Computed values

formula	space group	system	functional	wavenumber of the lowest-lying optical phonon at the Brillouin zone centre (negative if imaginary) [cm⁻¹]
rhombohedral ZrSiC$_2$	R3m	biaxially strained by +4.5% in the (0001) plane	PET-OMat-S (machine-learned potential)	152.1
PbSe	-	sheet	PBE	133.3